First-principles data

## Mg2Zn3STe4 (space group R3m, no. 160)
PET-MAD-S 1.6 (machine-learned potential) results
E_form: -0.80 eV per atom

## HfTi2Fe3Rh3Ga3 (space group Imm2)
PBEsol results
E_form: -0.66 eV per atom

## lanthanum iron oxide LaFe7O12 (space group Im-3, no. 204)
r2SCAN results
remark: doubtful: it includes the strain energy of another functional's geometry
E_form: -1.69 eV per atom

## CaGaSbS (space group R3m, no. 160)
HSE06 results
E_form: -1.03 eV per atom

## Nb2CSe2 (space group R-3m, no. 166), initial structure: C2/m
optB88-vdW results
E_form: -0.86 eV per atom

## TaSiC2 (space group Pmm2, no. 25)
PBEsol results
E_form: 0.43 eV per atom

## neodymium nickel silicide NdNi4Si (space group Cmmm, no. 65)
MS-PBEl results
remark: doubtful: it includes the strain energy of another functional's geometry
E_form: -0.51 eV per atom

## LiRhSi2O6 (space group R3, no. 146)
PBEsol results
E_form: -2.06 eV per atom

## Ag12In3Sn intermetallic (space group P4/mmm, no. 123)
r2SCAN+rVV10 results
E_form: -0.04 eV per atom

## In2GaBAs4 (space group I-42m, no. 121)
MACE-MPA-0 (machine-learned potential) results
E_form: -0.06 eV per atom

## yttrium palladium selenide YPd5Se (space group P4/mmm, no. 123)
LDA results
remark: doubtful: it includes the strain energy of another functional's geometry
E_form: -0.58 eV per atom

## antimony oxysulfide (space group C2/m, no. 12)
r2SCAN+D4 results
remark: doubtful: it includes the strain energy of another functional's geometry
E_form: -0.75 eV per atom